PBEsol run on hcp Mg (P6₃/mmc, No. 194), under uniaxial strain of -3.6% in the [112̄0] direction, other dimensions fixed finished: electronic density of states near the Fermi level (within about 0.2 eV) = 0.393 states/eV per atom, average Fermi velocity = 9.313 10⁵ m/s, intraband plasma frequency ωp (isotropic average) = 7.702 eV, directionally averaged resistivity–mean free path product = 9.618 10⁻¹⁶ Ω m², σ_uniaxial (tensile > 0) = -2.402 GPa
HSE06 run on ε-Ni₃N finished: cell volume per atom = 9.6 Å^3/atom
HSE06 run on GeSi₃ (P4̄m2, No. 115), P = 0.5 GPa finished: calculated bandgap = 0.95 eV
SOGGA run on TiWSi₂O₈ (Imm2, No. 44) finished: net magnetization = 0.03 μB per atom
PBEsol run on EuAg4Sb2 (R-3m) finished: ΔHf = -0.34 eV atom⁻¹
rVV10 run on Ge₂S₃Se (Cm, No. 8) finished: calculated bandgap = 1.13 eV
M06-HF run on Sc2InN3 (C2/m) finished: calculated minimum direct band gap = 7.943 eV
HSE06 run on δ′-Ti₂N (I4₁/amd, No. 141), (001)-plane biaxial strain: -1% finished: calculated bandgap = 0.00 eV